Calculated properties

Calculations on gaseous PH(CF3) (name: hydrido(trifluoromethyl)phosphorus) with binary-encounter-Bethe (BEB) theory on G0W0 levels//ωB97X-D3(BJ) (remark: not checked against measurements) yield a σ_ion (total, electron impact, 12 eV) of 0.133 Å², a σ_ion (total, electron impact, 15 eV) of 0.673 Å², a σ_ion (total, electron impact, 20 eV) of 2.02 Å², a σ_ion (total, electron impact, 30 eV) of 4.68 Å², a σ_ion (total, electron impact, 50 eV) of 7.30 Å² and a σ_ion (total, electron impact, 70 eV) of 8.23 Å². With binary-encounter-Bethe (BEB) theory on G0W0 levels//ωB97X-D3(BJ), we obtain for gaseous SO2Br2 (name: dibromodioxosulfur) (remark: not checked against measurements) a σ_ion (total, electron impact, 12 eV) of 0.115 Å², a σ_ion (total, electron impact, 15 eV) of 1.60 Å², a σ_ion (total, electron impact, 20 eV) of 4.48 Å², a σ_ion (total, electron impact, 30 eV) of 8.68 Å², a σ_ion (total, electron impact, 50 eV) of 12.3 Å² and a σ_ion (total, electron impact, 70 eV) of 13.1 Å². Calculations on gaseous SiH2=NH (name: silanimine) with binary-encounter-Bethe (BEB) theory on G0W0 levels//ωB97X-D3(BJ) (remark: not checked against measurements) yield a σ_ion (total, electron impact, 12 eV) of 0.442 Å², a σ_ion (total, electron impact, 15 eV) of 1.26 Å², a σ_ion (total, electron impact, 20 eV) of 2.84 Å², a σ_ion (total, electron impact, 30 eV) of 4.98 Å², a σ_ion (total, electron impact, 50 eV) of 6.50 Å² and a σ_ion (total, electron impact, 70 eV) of 6.70 Å². With binary-encounter-Bethe (BEB) theory on G0W0 levels//ωB97X-D3(BJ), we obtain for gaseous InCl2(OCH2CF3) (name: dichloro(2,2,2-trifluoroethoxo)indium) (remark: not checked against measurements) a σ_ion (total, electron impact, 12 eV) of 0.0935 Å², a σ_ion (total, electron impact, 15 eV) of 1.74 Å², a σ_ion (total, electron impact, 20 eV) of 5.20 Å², a σ_ion (total, electron impact, 30 eV) of 10.9 Å², a σ_ion (total, electron impact, 50 eV) of 16.6 Å² and a σ_ion (total, electron impact, 70 eV) of 18.5 Å². With binary-encounter-Bethe (BEB) theory on G0W0 levels//ωB97X-D3(BJ), we obtain for gaseous tfac (name: the neutral radical of the trifluoroacetylacetonato ligand) (remark: not checked against measurements) a σ_ion (total, electron impact, 12 eV) of 0.147 Å², a σ_ion (total, electron impact, 15 eV) of 0.771 Å², a σ_ion (total, electron impact, 20 eV) of 3.17 Å², a σ_ion (total, electron impact, 30 eV) of 8.11 Å², a σ_ion (total, electron impact, 50 eV) of 13.3 Å² and a σ_ion (total, electron impact, 70 eV) of 15.3 Å². Calculations on gaseous CdCl2 (name: cadmium dichloride) with binary-encounter-Bethe (BEB) theory on G0W0 levels//ωB97X-D3(BJ) (remark: not checked against measurements) yield a σ_ion (total, electron impact, 12 eV) of 0.104 Å², a σ_ion (total, electron impact, 15 eV) of 1.71 Å², a σ_ion (total, electron impact, 20 eV) of 4.17 Å², a σ_ion (total, electron impact, 30 eV) of 7.73 Å², a σ_ion (total, electron impact, 50 eV) of 10.6 Å² and a σ_ion (total, electron impact, 70 eV) of 11.1 Å². Calculations on gaseous CrO2Et2 (name: diethyldioxochromium) with binary-encounter-Bethe (BEB) theory on Hartree-Fock orbitals with an ωB97M-V threshold (remark: not checked against measurements; its ionization threshold is unsure) yield a σ_ion (total, electron impact, 12 eV) of 0.196 Å², a σ_ion (total, electron impact, 15 eV) of 1.04 Å², a σ_ion (total, electron impact, 20 eV) of 4.20 Å², a σ_ion (total, electron impact, 30 eV) of 9.38 Å², a σ_ion (total, electron impact, 50 eV) of 14.3 Å² and a σ_ion (total, electron impact, 70 eV) of 15.7 Å². With binary-encounter-Bethe (BEB) theory on G0W0 levels//ωB97X-D3(BJ), we obtain for gaseous SnCl3I (name: trichloroiodotin) (remark: not checked against measurements) a σ_ion (total, electron impact, 12 eV) of 0.401 Å², a σ_ion (total, electron impact, 15 eV) of 3.16 Å², a σ_ion (total, electron impact, 20 eV) of 8.00 Å², a σ_ion (total, electron impact, 30 eV) of 14.0 Å², a σ_ion (total, electron impact, 50 eV) of 18.1 Å² and a σ_ion (total, electron impact, 70 eV) of 18.4 Å². With binary-encounter-Bethe (BEB) theory on G0W0 levels//ωB97X-D3(BJ), we obtain for gaseous AlCl3(AsH3) (name: (arsine)trichloroaluminium) (remark: not checked against measurements) a σ_ion (total, electron impact, 12 eV) of 0.224 Å², a σ_ion (total, electron impact, 15 eV) of 2.64 Å², a σ_ion (total, electron impact, 20 eV) of 7.39 Å², a σ_ion (total, electron impact, 30 eV) of 13.4 Å², a σ_ion (total, electron impact, 50 eV) of 17.6 Å² and a σ_ion (total, electron impact, 70 eV) of 18.0 Å². With binary-encounter-Bethe (BEB) theory on Hartree-Fock orbitals with an ωB97M-V threshold, we obtain for gaseous TeO2Br2 (name: dibromodioxotellurium) (remark: not checked against measurements) a σ_ion (total, electron impact, 12 eV) of 0.0448 Å². Calculations on gaseous Sn(OMe)4 (name: tetramethoxotin) with binary-encounter-Bethe (BEB) theory on Hartree-Fock orbitals with an ωB97M-V threshold (remark: not checked against measurements) yield a σ_ion (total, electron impact, 12 eV) of 0.665 Å² and a σ_ion (total, electron impact, 15 eV) of 2.25 Å². With binary-encounter-Bethe (BEB) theory on G0W0 levels//ωB97X-D3(BJ), we obtain for gaseous CuCl(NH2) (name: amidochlorocopper) (remark: not checked against measurements) a σ_ion (total, electron impact, 12 eV) of 0.392 Å², a σ_ion (total, electron impact, 15 eV) of 1.47 Å², a σ_ion (total, electron impact, 20 eV) of 3.19 Å², a σ_ion (total, electron impact, 30 eV) of 5.74 Å², a σ_ion (total, electron impact, 50 eV) of 8.22 Å² and a σ_ion (total, electron impact, 70 eV) of 9.04 Å². With binary-encounter-Bethe (BEB) theory on G0W0 levels//ωB97X-D3(BJ), we obtain for gaseous CoF(OH) (name: fluoro(hydroxo)cobalt) (remark: not checked against measurements) a σ_ion (total, electron impact, 12 eV) of 0.0509 Å², a σ_ion (total, electron impact, 15 eV) of 0.525 Å², a σ_ion (total, electron impact, 20 eV) of 1.74 Å², a σ_ion (total, electron impact, 30 eV) of 3.59 Å², a σ_ion (total, electron impact, 50 eV) of 5.54 Å² and a σ_ion (total, electron impact, 70 eV) of 6.34 Å². With binary-encounter-Bethe (BEB) theory on G0W0 levels//ωB97X-D3(BJ), we obtain for gaseous NO2 (name: nitrogen dioxide) (remark: not checked against measurements) a σ_ion (total, electron impact, 12 eV) of 0.0167 Å², a σ_ion (total, electron impact, 15 eV) of 0.207 Å², a σ_ion (total, electron impact, 20 eV) of 0.766 Å², a σ_ion (total, electron impact, 30 eV) of 2.11 Å², a σ_ion (total, electron impact, 50 eV) of 3.56 Å² and a σ_ion (total, electron impact, 70 eV) of 4.13 Å². Calculations on gaseous HfMeF3 (name: trifluoro(methyl)hafnium) with binary-encounter-Bethe (BEB) theory on G0W0 levels//ωB97X-D3(BJ) (remark: not checked against measurements) yield a σ_ion (total, electron impact, 12 eV) of 0.110 Å², a σ_ion (total, electron impact, 15 eV) of 0.496 Å², a σ_ion (total, electron impact, 20 eV) of 2.50 Å², a σ_ion (total, electron impact, 30 eV) of 5.75 Å², a σ_ion (total, electron impact, 50 eV) of 8.84 Å² and a σ_ion (total, electron impact, 70 eV) of 10.0 Å². Calculations on gaseous ScCl2Br (name: bromodichloroscandium) with binary-encounter-Bethe (BEB) theory on G0W0 levels//ωB97X-D3(BJ) (remark: not checked against measurements) yield a σ_ion (total, electron impact, 12 eV) of 0.196 Å², a σ_ion (total, electron impact, 15 eV) of 2.57 Å², a σ_ion (total, electron impact, 20 eV) of 6.32 Å², a σ_ion (total, electron impact, 30 eV) of 10.8 Å², a σ_ion (total, electron impact, 50 eV) of 14.0 Å² and a σ_ion (total, electron impact, 70 eV) of 14.4 Å².